PdSrSb (P-6m2, hexagonal) by PET-OMAD-S (machine-learned potential) => lowest optical phonon at the zone centre (negative if imaginary) 71.91 cm⁻¹
ZrHfS4 (P2/m, monoclinic), uniaxially strained by -3% along [010], zero transverse strain by rVV10 => lowest optical phonon at the zone centre (negative if imaginary) 21.99 cm⁻¹
aluminum monoselenide (R-3m, rhombohedral) by PET-OMAD-S+D3(BJ) (machine-learned potential) => lowest optical phonon at the zone centre (negative if imaginary) 35.55 cm⁻¹, mean lattice thermal conductivity at 300 K 9.910 W/(m K), lattice thermal conductivity across the c axis at 300 K 13.72 W/(m K), lattice thermal conductivity along the c axis at 300 K 2.285 W/(m K), mean lattice thermal conductivity at 300 K with a single isotope of each element 10.37 W/(m K)
L10 AuCu (P4/mmm), -1% uniaxial strain along [100] by PET-OMAD-S (machine-learned potential) => lowest optical phonon at the zone centre (negative if imaginary) 141.9 cm⁻¹
silicon dioxide (Ibam, orthorhombic) by DFT-r2SCAN => lowest optical phonon at the zone centre (negative if imaginary) -45.15 cm⁻¹, mean electronic relative permittivity 2.344, long-wavelength refractive index (mean over directions) 1.531; vs experimental value: SiO2 (amorphous): refractive index = 1.46 (infrared); SiO2 (phase not stated): electronic permittivity = 2.37
Tl5CuY (P4/mmm, tetragonal) by DFT (LDA) => lowest optical phonon at the zone centre (negative if imaginary) 45.54 cm⁻¹
Pd2PtTi (P4/mmm, tetragonal), cell parameters taken from HfPtPd2 by PET-OMAD-S (machine-learned potential) => lowest optical phonon at the zone centre (negative if imaginary) 98.47 cm⁻¹
rubidium hydrogen sulfide (I4/m, tetragonal), cell parameters taken from CsHS by DFT-r2SCAN => lowest optical phonon at the zone centre (negative if imaginary) 26.91 cm⁻¹, mean electronic relative permittivity 2.860, long-wavelength refractive index (mean over directions) 1.691, birefringence (extraordinary less ordinary index) -0.023
ZnFe6Si (P4/mmm, tetragonal) by DFT-PBEsol => lowest optical phonon at the zone centre (negative if imaginary) 92.83 cm⁻¹
CuIrLaCa (Amm2, orthorhombic) by MACE-MPA-0 (machine-learned potential) => lowest optical phonon at the zone centre (negative if imaginary) 66.51 cm⁻¹
HgCd4S4Te (Imm2, orthorhombic), biaxially strained by +2% in the (001) plane by Stillinger-Weber (force field) => lowest optical phonon at the zone centre (negative if imaginary) 50.39 cm⁻¹
Ta4CoSi (I422) by DFT-HSE06 => lowest optical phonon at the zone centre (negative if imaginary) 83.85 cm⁻¹